DFT results

| formula | symmetry | case | method | remark | result | experiment |
|---|---|---|---|---|---|---|
| tetragonal Mn4PbSe2Te3 | I-4m2, no. 119 | using the PbCd4Se2Te3 cell parameters | DFT-r2SCAN | - | maximum site-projected spin moment 4.521 μB | - |
| orthorhombic AlBa2Pd2 | Fdd2, no. 43 | using the Sr2Pd2Al cell parameters | DFT-PBEsol | - | mean density of states in a window of roughly ±0.2 eV centred on EF 0.673 states/eV per atom | - |
| orthorhombic AuCd3Cu2Mg2 | C222, no. 21 | - | SevenNet-l3i5 (machine-learned potential) | without LO-TO splitting | highest phonon wavenumber at q = 0 (without LO–TO splitting) 251 1/cm | - |
| monoclinic Ag10AlCd | C2/m, no. 12 | (010) biaxial strain, ε = -2.25% | LAK | - | mean density of states in a window of roughly ±0.4 eV centred on EF 0.260 states/eV per atom | - |
| rhombohedral CdHg4Mg2Te7 | R3m, no. 160 | - | DFT-HSE06 | - | calculated Eg 0.60 eV | - |
| trigonal IKO6Pt | P312, no. 149 | - | DFT-r2SCAN | doubtful | me* 2.68 m0 | - |
| hexagonal Fe3Ge2Tl | P6/mmm, no. 191 | - | DFT-PBEsol | not the ground state; doubtful | magneto-crystalline anisotropy energy per atom (positive values indicate an easy axis) -0.179 meV atom⁻¹; orbital magnetic moment of the most magnetic element 0.048 μB | - |
| hexagonal In2Sr | P6/mmm, no. 191 | - | DFT-r2SCAN | doubtful: it relaxed to a cell whose proportions differ from the given one's by over 8% | mean density of states in a window of roughly ±0.2 eV centred on EF 0.477 states/eV per atom; mean magnitude of the group velocity on the Fermi surface 7.346 10⁵ m/s; Hill shear modulus 17.20 GPa; Young's modulus (Voigt–Reuss–Hill average) 42.53 GPa; second-order elastic constant C11 89.00 GPa; second-order elastic constant C12 22.42 GPa | - |
| triclinic C12H10P2Te2 | P1, no. 1 | at p = 6 GPa | LMBJ | - | calculated minimum direct energy gap 0.723 eV | - |
| orthorhombic Al2Co2CuTi | Amm2, no. 38 | - | DFT (LDA) | - | calculated Eg 0.00 eV | - |
| cinnabar (HgS) | - | - | HSE06+D3 | - | a-axis length 4.279 Å; unit-cell edge length c 9.617 Å; calculated density 7.599 g/cm³; mean NN distance 2.366 Å; shortest Hg nearest-neighbour distance 2.366 Å; distance from Hg to its farthest first-shell neighbor 2.366 Å | a = 4.14, c = 9.49 Å (cinnabar), density = 8.1 g/cm³ (alpha, 298 K) |
| trigonal Au2Pd7 | P-31m, no. 162 | - | HSE12s | - | calculated Eg 0.00 eV | - |